elpasolite Rb2NaYF6 by r2SCAN => formation energy per atom -3.6 eV atom⁻¹
Fe5Rh3 in Im-3m by r2SCAN => formation energy per atom -0.2 eV atom⁻¹